Calculated properties

Within SevenNet-l3i5 (machine-learned potential), the (100) facet of PdPtGeSi [Pmn21] (film thickness 5.4 Å) is found to have a γ_surf of 1.08 J/m².
The (110) facet of V2CN [P4/mmm] (film thickness 6.2 Å) was studied in PBEsol, where its electronic density of states near the Fermi level (within about 0.2 eV) equals 0.890 states/eV per atom.
The (100) facet of SnNiTi2 [Ama2] (film thickness 6.8 Å) was studied in PBE, where its theoretical bandgap equals 0.00 eV.
Scandium replacing titanium (Sc(Ti)) in TiHfO4 [Pmc21] (substitution level 1/4) was studied in SevenNet-l3i5 (machine-learned potential), where its energy of substitution equals 0.76 eV.